Sc₃RhGa₂ (P4/mmm, No. 123), neutral Sc antisite on the Ga site, 24-atom cell by SOGGA -> average DOS within approximately ±0.4 eV of the Fermi level 0.754 states/eV per atom
Zr₄Ta₂C₅ (C2/m, No. 12) by r2SCAN+D3(BJ)-ATM -> average DOS within approximately ±0.4 eV of the Fermi level 0.273 states/eV per atom
β-manganese dioxide (P4₂/mnm, No. 136), neutral Mn vacancy, 24-atom cell by GGA-PBEsol -> average DOS within approximately ±0.4 eV of the Fermi level 0.475 states/eV per atom, electron spin polarization in an energy window around E_F -15.33 %, total spin magnetic moment of the cell 3.495 Bohr magnetons, highest spin magnetic moment among all atomic sites 1.978 Bohr magnetons
Ru₃Al₅ (P4/mmm, No. 123) by r²SCAN -> average DOS within approximately ±0.4 eV of the Fermi level 0.212 states/eV per atom
Zr3V2C5 (C2/m), N substituting for C (next to 3 V and 3 Zr), 1 in 15 by LDA -> average DOS within approximately ±0.4 eV of the Fermi level 0.378 states/eV per atom
Bi2Te3-type indium(III) telluride, Ga substituting for In, 1 in 14 by rVV10 -> average DOS within approximately ±0.4 eV of the Fermi level 0.400 states/eV per atom
Ti₅MnIr₆ (P2/m, No. 10), Hf substituting for Ti (next to 8 Ir and 4 Ti), 1 in 10 by r2SCAN+rVV10 (remark: not the ground state) -> average DOS within approximately ±0.4 eV of the Fermi level 0.576 states/eV per atom, electron spin polarization in an energy window around E_F -3.01 %, total spin magnetic moment of the cell 9.182 Bohr magnetons, highest spin magnetic moment among all atomic sites 3.991 Bohr magnetons
Y₂Au₄Zn₅ (Fmmm, No. 69), neutral Zn vacancy (site 1 of 3), 33-atom cell by HSE -> average DOS within approximately ±0.4 eV of the Fermi level 0.303 states/eV per atom